Calculated properties

compound; space group; case; theory; remark; result; experiment
V2TiHf2Se10; P-3m1, trigonal; -; rVV10; without LO-TO splitting; maximum zone-center phonon frequency (no LO-TO splitting) 277 cm-1; -
Ir4MoTi3; R-3m, rhombohedral; -; MACE-MPA-0 (machine-learned potential); without LO-TO splitting; maximum zone-center phonon frequency (no LO-TO splitting) 287 cm-1; -
AlFe2Ti; P4/mmm, tetragonal; -; PBEsol+SOC; -; magnetic moment 0.13 μ_B/atom; AlFe2Ti (phase not stated): saturation moment per atom 0.0275 μB (4.2 K)
Nb2Na2Se3O; P3m1, trigonal; -; MACE-MPA-0 (machine-learned potential); -; "Voigt–Reuss–Hill shear modulus 33.69 GPa; Young's modulus (Voigt–Reuss–Hill average) 87.58 GPa; C11 157.8 GPa; C12 56.98 GPa; C13 31.04 GPa; C33 116.1 GPa"; -
SnAg2MgSe4; I-42m, tetragonal; +0.75% (110) biaxial strain; hybrid DFT (HSE06); -; calculated bandgap energy 1.05 eV; -
NiPd2Cu2Co3; P-4m2, tetragonal; same cell size and shape as Co3Pt2Pd2Ni; v2-sregTM; -; magnetic moment 0.84 μ_B/atom; -
ZnSn3O4; Amm2, orthorhombic; -; DFT-LDA; doubtful: it includes the strain energy of another functional's geometry; formation energy -1.45 eV/atom; -
Pt3V; P63/mmc, hexagonal; ISPIN = 1; DFT (PBEsol); -; "near-Fermi-level density of states (DOS, window half-width ≈ 0.2 eV) 1.220 states/eV per atom; energy difference E − E_FM (reference initialized as FM) 7.77 meV per V atom"; -
V3Mn5; Cmmm, orthorhombic; same cell size and shape as Mo5V3; DFT (r2SCAN); doubtful; "average nearest-neighbor distance ⟨d_NN⟩ 2.647 Å; average distance from the Mn site to its first coordination shell 2.772 Å"; -
B2 HfRu; Pm-3m; -; DFT (PBEsol); -; "C44 85.46 GPa; Poisson's ratio (Hill) 0.291; longitudinal sound speed in the polycrystalline material 5.024 km s⁻¹; v_t (polycrystal) 2.726 km s⁻¹; Debye temperature from elastic constants 356.2 K"; -
RaMnTeO6; P312; -; hybrid DFT (HSE06); -; maximum spin magnetic moment on a single atom 2.938 Bohr magnetons; -
CdIr2Sc; Fm-3m, cubic; -; mBEEF; -; volume per atom 16.3 Å³/atom; -